Simulation summary

gaseous trimethoxyborane (B(OMe)3), O atom (bonded to B and C; one of 3 alike), isolated molecule by PBEsol ΔSCF on r2SCAN+rVV10 geometries => O 1s ionization potential (IP, relative to vacuum, aligned to one experimental line) 538.45 eV, XPS chemical shift of O 1s vs. O bonded to 2 H in H<sub>2</sub>O(g) -1.45 eV
amorphous InGaZnO<sub>4</sub> with a low mass density of 4.75 g cm⁻³, O atom (bonded to 2 In, 1 Ga and 1 Zn; 2.91 Å from the defect) at an O vacancy (charge +2; the missing O was bonded to 3 In and 1 Ga; nearest metals In at 2.4 Å, In at 2.6 Å, Ga at 2.7 Å, In at 3.0 Å and Zn at 3.6 Å) by r2SCAN (remark: such values missed their lab check; a learned potential made the glass; the structure isn't a minimum in HSE06; includes a lasting rearrangement of the glass) => ¹⁷O NMR quadrupolar coupling parameter C_Q 1.22 MHz, asymmetry parameter η of the electric field gradient tensor 0.11
SiOC(CH<sub>3</sub>)(CHC(CH<sub>3</sub>)(O)) adsorbed on the Mo(321) surface by rev-vdW-DF2 (remark: this method missed its lab check) => ΔE<sub>form</sub> (ref. CH<sub>4</sub>(g), H<sub>2</sub>O(g), SiH<sub>4</sub>(g), H<sub>2</sub>(g)) 0.79 eV
Co/Si-terminated CoSi(100) with adsorbed SiF by rev-vdW-DF2 => minimum bond length from adsorbed-species silicon to surface cobalt 2.17 Å, shortest Si(adsorbate)–Si(surface) bond length 2.40 Å, F–Si bond distance in the adsorbate 1.61 Å
O vacancy with added H near the interface of La-doped HfO2/SiO2 on Si(001), 0.2 Å into the amorphous HfO2 from interface 2, the first interface of SiO2 with HfO2 by TASK (remark: one site in one model; shallow levels aren't counted; includes a wider rearrangement of the stack) => single stable charge state over the full range of E<sub>F</sub> in the Si gap 1 e
reaction of adsorbed cyclo[CCCH<sub>2</sub>CH<sub>2</sub>CCCH<sub>2</sub>CH] with adsorbed O to adsorbed cyclo[CCCH<sub>2</sub>CHCCCHCH<sub>2</sub>] and OH on Rh(211) by harmonic transition-state theory on optB88-vdW//rev-vdW-DF2 (remark: the same calculation in rev-vdW-DF2 missed its lab check on barriers) => log10 of the forward reaction rate per site in s⁻¹ at unit coverages and 200 °C -0.6, log10 of the forward reaction rate per site in s⁻¹ at unit coverages and 300 °C 1.8, log10 of the forward reaction rate per site in s⁻¹ at unit coverages and 400 °C 3.5, 300 °C reverse rate constant per site at unit coverages, log10(k/s⁻¹) 0.2
α-cristobalite SiO2(101) with 2.4 OSiMe3 and 2.4 OH per nm², etch step (*O)Si(CH3)3 + SF4(g) → (*O)SiF(CH3)2 + CH3(SF3)(g) (SF4 replacing CH3), 1.63 nm² cell by rev-vdW-DF2//r2SCAN+rVV10 (remark: not checked against measurements) => adsorption energy of the reactant in the initial state, negative when bound -0.24 eV, energy of the separated products relative to the separated reactants -1.90 eV, most favorable ΔE<sub>r</sub> among the sites examined, with reactants and products both at infinite separation -2.18 eV, E(adsorbed products) − E(separated reactants) -2.41 eV
gaseous Co(NH2)(chd)⁺, quartet, cation of: amido(1,3-cyclohexadiene)cobalt by r2SCAN-D4//ωB97X-D3(BJ) (remark: the doublet is spin-contaminated, so the true gap may differ much; a ground state's spin is unsure) => ΔE<sub>elec</sub> (doublet − quartet) -0.29 eV
bare RuAl(110), surface Ru atom (bonded to 6 Al and 4 Ru, and to Cl of the adsorbate; 0.1 Å above the adsorbate-free surface's top heavy atom; one of 2 alike) beside reacted AlMeCl2 (split into CH3AlCl (on Ru) and Cl (on Al and Ru)), coverage 1.00 per nm² by RPBE ΔSCF on r2SCAN+rVV10 geometries (remark: its lab check passed, but had no case like this; its calibration, in a metal, may not carry over; other products may be lower) => binding energy of the Ru 3d5/2 photoemission line (zero at the Fermi level, calibrated using one measured line) 278.66 eV
a-InGaZnO (In:Ga:Zn = 1:4:1), O atom (neighbours Ga at 1.83 Å (which has 4 O), Ga at 1.89 Å (5 O), Zn at 2.16 Å (4 O); 2.3 Å from the defect) at an O vacancy holding two H (charge 0; as two H on metals; the missing O was bonded to 3 Ga; nearest metals Ga at 1.8 Å, Ga at 2.0 Å, Ga at 2.4 Å, Ga at 2.8 Å and Zn at 3.2 Å) by LAK ΔSCF on r2SCAN geometries (remark: not checked against measurements; a learned potential made the glass) => O 1s core-level binding energy shift relative to the O average in the defect-free film -0.43 eV
reaction CH<sub>3</sub>NC(CH<sub>3</sub>)NC* + O* → CH<sub>2</sub>NC(CH<sub>3</sub>)NC* + OH* on the Ru(0001) surface by rev-vdW-DF2 (remark: not checked against measurements) => Δ<sub>r</sub>E for separately adsorbed species 0.37 eV
B<sub>5</sub>Cu<sub>3</sub>Pt<sub>9</sub> (P-62m), at the r2SCAN equilibrium geometry by r2SCAN + spin-orbit coupling => v<sub>F</sub> (Fermi-surface average) 4.54 ×10⁵ m/s
gaseous TiHCl3, name: trichlorohydridotitanium by ωB97X-D3(BJ) => zero-point energy E<sub>ZP</sub> 0.295 eV, harmonic wavenumber of the lowest-frequency vibration 112 1/cm, highest harmonic vibrational frequency 1895 1/cm
bare Cu(100), ordered monolayer of the phosphonic acid C10H6F17O3P (R-PO(OH)2 → RPO3H* + ½ H2, R = 1H,1H,2H,2H-perfluorodecyl), 2.25 molecules per nm², 1 per cell by r2SCAN+rVV10 on rev-vdW-DF2 geometries (remark: not checked against measurements) => ΔE<sub>rxn</sub> per molecule (vs uncoated surface + gas, negative if favourable) -2.63 eV, Φ<sub>bare</sub> 4.65 eV
Sc in place of Hf at the 180° domain wall on (100) in polar orthorhombic (Pca21) HfO2, with the tetragonal pattern kept and the polar layers in register, charge -1, defect at (0, 0, 0) of the non-polar parent's cell, one defect per 51 Å² of wall by LDA on r2SCAN+rVV10 geometries (remark: not checked against measurements; the fixed cell favours places midway through a step; uncorrected for its images' field, which can attract the wall) => binding energy of the defect to the domain wall, positive for attraction 0.031 eV
wurtzite gallium nitride (P6<sub>3</sub>mc), vacancy-fluorine pair (V<sub>Ga</sub>–F<sub>i</sub>), charge +1, spin 3/2, about C3v symmetry, nucleus: Ga with 4 N at 1.94 to 1.98 Å, 4.94 Å from the atom with the most spin by PBEsol on HSE06 geometries (remark: a state with opposed spins is lower; the ground state is unsure) => e²qQ/h for ⁶⁹Ga 9.15 MHz, net spin within the atom's Voronoi cell 0.001 electrons
bare monoclinic HfO2(001), etch step SOCl2(g) → Cl (on 2 Hf) + SOCl (on 2 Hf and 1 O) (SOCl2 breaking its S-Cl bond), 1.06 nm² cell by HSE06-D3(BJ)//r2SCAN+rVV10 (remark: not checked against measurements; the surface is metastable, as it has a lower form) => adsorption energy of the reactant in the initial state, negative when bound -1.50 eV, energy of the product relative to the separated reactants -3.48 eV
a free-standing (110) film of 4 cation layers cut from rutile (P42/mnm) TiO2, 2×1 cell, with 2 NH3 taken up on each face per 38 Å² cell by PBEsol on r2SCAN+rVV10 geometries (remark: not checked against measurements; sensitive to the arrangement of H) => magnitude of the vacuum-level offset between the two faces 0.00 eV
Hf<sub>0.5</sub>Zr<sub>0.5</sub>O<sub>2</sub>:Ca (Pca2₁, 3.12% cation-site substitution, 1.56% of O sites vacant for charge balance), (111) film, in-plane biaxial strain 0%, a single quasi-random Zr<sub>16</sub>Hf<sub>15</sub>CaO<sub>63</sub> configuration by HSE06 on r2SCAN+rVV10 geometries (remark: not checked against measurements) => calculated band gap E<sub>g</sub> (counting any defect levels) 5.11 eV
gas-phase dissociative electron attachment e⁻ + c-C5F10 → C5F9 (SMILES F[C]1C(F)(F)C(F)(F)C(F)(F)C1(F)F) + F⁻, parent molecule: decafluorocyclopentane by B2GP-PLYP-D3(BJ)//ωB97X-D3(BJ) (remark: not checked against measurements) => minimum energy thermochemically required for the reaction at 0 K 1.32 eV
amorphous Al<sub>2</sub>O<sub>3</sub> with 7.2×10¹⁴ OH/cm², reaction [C6H5S]* + MoCl5 → Cl* + [C6H5S]MoCl4 at a full inhibitor layer of benzenethiol (bound by PhSH + OH* → C6H5S* + H2O; 2.7 per nm²), less one molecule per cell,, surface cell area 1.11 nm², p = 10 Pa by transition-state theory on rev-vdW-DF2//r2SCAN+rVV10 (remark: not checked against measurements; an unconfirmed saddle; one patch of a glass that a learned potential made; the slab has a lower form; with estimated vibrations) => Arrhenius E<sub>a</sub> of the reaction from the adsorbed state at 400 °C 0.67 eV, lg(k/s⁻¹) for the reaction starting from the adsorbed state, 400 °C 8.2, log10(k_−1/s⁻¹) for the reverse step at 400 °C 8.9, log10 of the reaction probability per surface collision at 400 °C -0.6
Si(100)-(2×1) with the dangling bond of each dimer atom saturated by H, band of the bend of SiH bonded to three Si (2 modes per cell) at the reacting site before the step Si-H* + SiMe3(NMe2) → Si-SiMe3* + HNMe2, simulation cell of 1.2 nm² by rev-vdW-DF2 => harmonic vibrational frequency (intensity-weighted average) 592 1/cm
atomic H adsorbed on hydroxylated bixbyite Y2O3(111), with 3.1 bridging OH per nm², 0.52/nm² coverage by rev-vdW-DF2//r2SCAN+rVV10 (remark: not checked against measurements) => binding energy to the surface (negative if bound) -1.58 eV, adsorption energy E<sub>ads</sub>, with ½ E(H<sub>2</sub>) as the adsorbate reference 0.85 eV
sinoite (disilicon dinitride oxide), phosphorus-hydrogen pair (P<sub>Si</sub>–H<sub>i</sub>), charge -1, spin 1/2, about C1 symmetry, nucleus: Si with 1 O at 1.62 Å and 3 N at 1.73 to 1.74 Å, 3.11 Å from the atom with the most spin by PBEsol on HSE06 geometries (remark: this charge is never the stable one) => net spin within the atom's Voronoi cell 0.008 electrons